First-principles data

Ir(Me-amd)(CO)2* → Ir(CH3NC(CH3)NCH2)(CO)2* + H* over Ir(111) at 6.2 preadsorbed CN per nm², 1.61 nm² cell, Me-amd: N,N'-dimethylacetamidinate; optB88-vdW//rev-vdW-DF2 (remark: the same calculation in rev-vdW-DF2 missed its lab check on clean surfaces' barriers; the layer rearranges into a higher form than its reference, and a lower one may exist; the search may have missed a lower arrangement of the layer; it binds differently on the clean surface; the clean surface's cell may differ in width; the top lies below the separated reactants or products); transition-state destabilisation relative to the clean surface, both energies referenced to the gas (positive = less stable): -0.43 eV
elementary step CH3CH2I* → CH3CHI* + H* on O-covered Mo(110) with 10.7 preadsorbed O atoms per nm², 1.12 nm² cell; RPBE//rev-vdW-DF2 (remark: the layer has a lower arrangement that the search missed; the layer rearranges into a higher form than its reference, and a lower one may exist; the clean surface's value is doubtful; further bonds break past the saddle); transition-state destabilisation relative to the clean surface, both energies referenced to the gas (positive = less stable): 1.17 eV
SiH2Cl2(a) → SiH2Cl(a) + Cl(a) on Si-terminated NbSi2(10-12) predosed to a coverage of 16.3 F atoms/nm², 1.53 nm² cell; RPBE//rev-vdW-DF2 (remark: the layer has a lower arrangement that the search missed; the barrier may be far too high, as the path may not begin at the reactant's lowest pose; the surface itself rearranges; counts from the reactant's rearranged layer; the top may be too high, as its layer is in a higher form than the reactant's; may include a further rebuilding of the surface; it binds differently on the clean surface); transition-state destabilisation relative to the clean surface, both energies referenced to the gas (positive = less stable): 6.16 eV
CH3OH* → CH3O* + H* on Rh(111) precovered with 1.3 hfac nm⁻², 1.57 nm² cell, hfac: hexafluoroacetylacetonate; r²SCAN+rVV10//rev-vdW-DF2 (remark: the same calculation in rev-vdW-DF2 missed its lab check on clean surfaces' barriers; the barrier may be too high, as the path starts above the reactants' lowest state; the slab's lower magnetic state isn't used; the clean surface's cell may differ in width); transition-state destabilisation relative to the clean surface, both energies referenced to the gas (positive = less stable): -0.02 eV
reaction Ru(C6H6)(chd)* + O* → Ru(cyclo[CCHCHCHCHCH])(chd)* + OH* on Ru(0001) precovered with 7.5 O per nm², 1.59 nm² cell, chd: 1,3-cyclohexadiene; optB88-vdW//rev-vdW-DF2 (remark: the same calculation in rev-vdW-DF2 missed its lab check on clean surfaces' barriers; a lower path, on which other bonds change too, may exist; the clean surface's cell may differ in width); transition-state destabilisation relative to the clean surface, both energies referenced to the gas (positive = less stable): 0.90 eV
the reaction SiH2I2* → SiH2I* + I* on Si-terminated IrSi(011) (axes b < a < c) precovered with 7.6 Si per nm², 1.57 nm² cell; optB88-vdW//rev-vdW-DF2 (remark: the same calculation in rev-vdW-DF2 missed its lab check on clean surfaces' barriers; DFT didn't follow the whole path; it binds differently on the clean surface; the clean surface's value is doubtful); transition-state destabilisation relative to the clean surface, both energies referenced to the gas (positive = less stable): -0.01 eV
SiH2I2* → SiHI2* + H* reaction on CO-precovered (6.2 CO/nm²) RuSi(110) of CsCl type with Ru/Si termination, 0.97 nm² cell; r²SCAN+rVV10//rev-vdW-DF2 (remark: the same calculation in rev-vdW-DF2 missed its lab check on clean surfaces' barriers; the clean surface's value is doubtful); transition-state destabilisation relative to the clean surface, both energies referenced to the gas (positive = less stable): 1.08 eV
reaction Co(iPr-amd)2* → Co(CH3CH(CH2)NC(CH3)NCH(CH3)CH3)(iPr-amd)* + H* on Co/Si-terminated CoSi(100) precovered with 20.5 Co per nm², 1.56 nm² cell, iPr-amd: N,N'-diisopropylacetamidinate; rev-vdW-DF2 (remark: this method missed its lab check on clean surfaces' barriers; the clean surface was searched harder than the layer); transition-state destabilisation relative to the clean surface, both energies referenced to the gas (positive = less stable): -0.48 eV
reaction Cu(hfac)(vtms)* → Cu(CF3C(O)CC(CF3)O)(vtms)* + H* on Al-terminated θ-CuAl2(001) precovered with 5.5 C2H5 per nm², 1.83 nm² cell, hfac: hexafluoroacetylacetonate, vtms: vinyltrimethylsilane, SiC5H12; RPBE//rev-vdW-DF2 (remark: the surface itself rearranges; the layer rearranges into a higher form than its reference, and a lower one may exist; it binds differently on the clean surface); transition-state destabilisation relative to the clean surface, both energies referenced to the gas (positive = less stable): 5.69 eV
reaction Ti(N(CH3)2)4* → Ti(CH3NCH2)(N(CH3)2)3* + H* on Si-terminated C54-TiSi2(111) precovered with 3.9 N(CH3)2 per nm², 1.82 nm² cell; optB88-vdW//rev-vdW-DF2 (remark: the same calculation in rev-vdW-DF2 missed its lab check on clean surfaces' barriers; the search may have missed a lower arrangement of the layer; it binds differently on the clean surface); transition-state destabilisation relative to the clean surface, both energies referenced to the gas (positive = less stable): 1.45 eV
the reaction Si2H6* → 2 SiH3* on Ni/Si-terminated NiSi(111) precovered with 0.6 iPr-dad per nm², 1.54 nm² cell, iPr-dad: 1,4-diisopropyl-1,4-diazabutadiene; rev-vdW-DF2 (remark: this method missed its lab check on clean surfaces' barriers; the clean surface's value is doubtful; the clean surface's cell may differ in width); transition-state destabilisation relative to the clean surface, both energies referenced to the gas (positive = less stable): -0.10 eV
the reaction Al(CH3)2Cl* → Al(CH3)2* + Cl* on Al-terminated RuAl(100) precovered with 2.5 acac per nm², 1.61 nm² cell, acac: acetylacetonate; RPBE//rev-vdW-DF2 (remark: the saddle has no imaginary mode on a rigid slab; it binds differently on the clean surface; the clean surface's cell may differ in width); transition-state destabilisation relative to the clean surface, both energies referenced to the gas (positive = less stable): 1.14 eV
the reaction SiH3CH3* → SiH2CH3* + H* on Si-terminated PtSi(011) (axes b < a < c) precovered with 6.3 Cl per nm², 1.58 nm² cell; r²SCAN+rVV10//rev-vdW-DF2 (remark: the same calculation in rev-vdW-DF2 missed its lab check on clean surfaces' barriers; the surface itself rearranges; it binds differently on the clean surface); transition-state destabilisation relative to the clean surface, both energies referenced to the gas (positive = less stable): 0.38 eV
the reaction SiH4* + Br* → SiH3* + HBr* on Si-terminated tetragonal MoSi2(112) precovered with 6.5 Br per nm², 1.24 nm² cell; rev-vdW-DF2 (remark: this method missed its lab check on clean surfaces' barriers; the layer has a lower arrangement that the search missed; the surface itself rearranges; the layer rearranges into a higher form than its reference, and a lower one may exist); transition-state destabilisation relative to the clean surface, both energies referenced to the gas (positive = less stable): 1.29 eV